* InGaSeTe (P3m1, no. 156), neutral vacant Se site (VSe) (site 1 of 3), 36-atom cell: rVV10 calculated E_LUMO − E_HOMO 0.150 eV
* ordered Hf₂Sb₀.₇₅As₀.₂₅ (Amm2, no. 38): PET-MAD-S 1.6 (machine-learned potential) highest zone-center phonon frequency of the computed cell 211.8 cm^-1, mixing enthalpy with respect to I4/mmm Hf₂As and I4/mmm Hf₂Sb 18.03 meV per atom
* yuanjiangite (AuSn), Y atom occupying a Sn lattice site (YSn), 25% Y: HISS near-Fermi-level density of states (DOS, window half-width ≈ 0.4 eV) 0.334 states/eV per atom
* Li₂BaAs₂ (I4/mmm, no. 139), Mg atom occupying a Li lattice site (MgLi), 1 in 18: TASK (remark: doubtful) total spin magnetic moment of the cell 1 μB
* Sc₅GeSe₅ (C2/m, no. 12): HSE12s atomic volume 22.0 Å3/atom
* Rh₂Pd (I4/mmm, no. 139), (100) facet, 8.1 Å film: SOGGA E_vac − E_F 4.70 eV
* RbCO₂ (Pbam, no. 55): HSE06 calculated largest E_g near the Fermi energy 4.756 eV, calculated E_LUMO − E_HOMO 4.756 eV
* Ta₄CoAl (P4/mcc, no. 124), (101) facet, 7.8 Å film: mBEEF E_vac − E_F 4.34 eV
* RhCu4Zn5 (P4/mmm), (110) surface, 6.3 Å film: HSE06 near-Fermi-level density of states (DOS, window half-width ≈ 0.2 eV) 0.287 states/eV per atom
* Mg₂SiTe₄ (I4̄2m, no. 121), Ga atom occupying a Si lattice site (GaSi), 1 in 8: PET-OMat-S (machine-learned potential) ΔE_sub -0.49 eV
* Pb₃Sn₂S₃Se₂ (I4mm, no. 107), (110) facet, 11.8 Å film: HISS calculated smallest valence-to-conduction band gap at the same k-point 1.922 eV
* La₃Co₃Sb (P6₃/m, no. 176), Pb atom occupying a Sb lattice site (PbSb), 1 in 4: PBEsol+DMFT maximum PM-phase persistent d-shell moment 0.635 μB, maximum instantaneous local moment of a d shell 1.555 μB
* Zr₂AgIn (P4/mmm, no. 123), (110) facet, 6.6 Å film: PBEsol γ_surf 1.55 J/m2
* Cs₂MnCl₄Br₂ (I4/mmm, no. 139): LDA magnetization M 0.33 μ_B/atom
* IrIn₂O₆ (P4₂/mnm, no. 136): r2SCAN+D3(BJ) (remark: doubtful: it includes the strain energy of another functional's geometry) E_form -1.30 eV atom⁻¹
* BaIrGa₆ (P4/mmm, no. 123), neutral antisite Ga on the Ir sublattice (GaIr), 32-atom cell: r²SCAN near-Fermi-level density of states (DOS, window half-width ≈ 0.4 eV) 0.324 states/eV per atom
* Si6CGe5 (C222), neutral O interstitial, 24-atom cell, from the pure elements: LDA (remark: doubtful: it includes the strain energy of another functional's geometry) defect formation energy -2.62 eV
* MgY5Sc4 (P4/mmm): PBEsol E_form 0.03 eV atom⁻¹
* ordered Cd₀.₅Hg₀.₅Se (Cm, no. 8), (010) facet, 6.5 Å film: HSE06 calculated band gap 1.80 eV
* Cu₂Al, thin (101̄0)-oriented layer, about 11 Å thick ({211} on the underlying cubic axes), with In for the outermost Al: PBEsol mean NN distance 2.449 Å, z_max − z_min of the atomic positions 10.24 Å, separation between a replacement atom and the closest atom in the rest of the thin film 2.567 Å
* beta-InSe, Hg atom occupying an In lattice site (HgIn), 1 in 16: HSE06+D3(BJ) (remark: doubtful: it includes the strain energy of another functional's geometry) ΔE_sub 1.52 eV
* InGa₂N₂As (P3m1, no. 156), neutral antisite In on the As sublattice (InAs), 24-atom cell: PBEsol near-Fermi-level density of states (DOS, window half-width ≈ 0.4 eV) 0.093 states/eV per atom
* NbW3Se8 (Pmm2), As substituting for Se (site 2 of 4), 1 in 16: r2SCAN+D3(BJ) lattice parameter a 3.344 Å, b lattice parameter 12.83 Å, c-axis lattice parameter 5.795 Å, average distance from the dopant site to its 3 nearest neighbors 2.534 Å, change in cell volume per atom -0.546 %
* CaLa₄Te₅ (I4/m, no. 87), neutral C at an interstitial site (Cᵢ), 30-atom cell: r²SCAN near-Fermi-level density of states (DOS, window half-width ≈ 0.4 eV) 0.482 states/eV per atom